First-principles data

r2SCAN meta-GGA run on CuSnSeS2 [C2/m, #12], lattice parameters set to PdSnSeS2 values finished: density of states N(E) averaged over approximately E_F ± 0.2 eV = 0.445 states/eV per atom